Q: What does DFT (LDA) give for BiTaS4 (C2/m)?
A: The ΔH_f is -0.8 eV per atom.

Q: What does DFT (PBEsol) give for Ba2FeF6 (I4/mmm) (ferromagnetic (001) planes stacked antiferromagnetically)?
A: The mean atomic volume is 15 A^3/atom.

Q: What does DFT (PBEsol) give for Au6CdBi (Pmm2)?
A: The ΔH_f is 0.0 eV per atom.

Task: estimate the BEEF-vdW result for MnNi2Al4 (R-3m) (remark: doubtful: it includes the strain energy of another functional's geometry).
Answer: ΔH_f -0.5 eV per atom

Q: What does r2SCAN+rVV10 give for Ga2B4As3Sb3 (P3m1)?
A: The orientationally averaged effective hole mass (harmonic average) is 0.189 m_e.

Task: estimate the SevenNet-l3i5 (machine-learned potential) result for AgCu2SbSe4 (I-42m).
Answer: elastic stiffness constant C44 16.15 GPa, Poisson's ratio ν_H in the Hill approximation 0.383, polycrystalline longitudinal sound velocity 3.552 km s⁻¹, speed of sound (shear waves, polycrystal) 1.545 km s⁻¹ and Debye characteristic temperature from elastic data 177.8 K

Q: What does DFT (LDA) give for Mg2BeCd3Se6 (P3m1)?
A: The m_e* is 0.11 m_e.

Q: What does HISS+SOC give for Y4PdAu2Zn (R-3m)?
A: The density of states N(E) averaged over approximately E_F ± 0.2 eV is 0.421 states/eV per atom.

Task: estimate the AM05 result for MgPd3Cu2 (P-3m1) (+4.5% equibiaxial strain in (10-10), other strain components zero).
Answer: reflectance at 589 nm 60.71 %, RI at 589 nm 2.136, imaginary part of the refractive index at 589 nm 3.451, RI at 193 nm 1.135 and imaginary part of the refractive index at 193 nm 1.244

Q: What does r2SCAN+D3(BJ) give for rhombohedral elemental sulfur (R-3) (+0.75% isotropic strain within the (0001) plane)?
A: The orientationally averaged effective hole mass (harmonic average) is 2.344 m_e, the strain energy is 0.189 meV/atom and the average of the two in-plane principal stresses (tension taken as positive) is 0.266 GPa.

Q: What does DFT (r2SCAN) give for rhombohedral tetraaluminium tricarbide?
A: The calculated E_g^dir is 2.386 eV.

Task: estimate the HSEsol result for Ti5Al11 (P4mm) (+3.6% uniaxial deformation along [110], cell otherwise fixed).
Answer: density of states N(E) averaged over approximately E_F ± 0.4 eV 0.324 states/eV per atom